Calculations on tetragonal AuPd<sub>2</sub>Sn in #123 with PBEsol yield a density of states N(E) averaged over approximately E<sub>F</sub> ± 0.2 eV of 0.661 states/eV per atom, a Hill-averaged shear modulus G<sub>H</sub> of 22.11 GPa, an E<sub>Hill</sub> of 63.44 GPa, a c<sub>11</sub> of 186.7 GPa, a c<sub>12</sub> of 157.5 GPa and a c<sub>13</sub> of 147.7 GPa.
Calculations on monoclinic MoSe<sub>6</sub>Sr<sub>3</sub> in #14 with r²SCAN yield a theoretical density of 4.863 g/cm^3, a mean distance to the closest neighbouring atom of 2.692 angstrom, an a of 7.035 angstrom, a unit-cell parameter b of 7.732 angstrom, a cell length c of 12.27 angstrom and a β (conventional cell) of 121.6 degrees.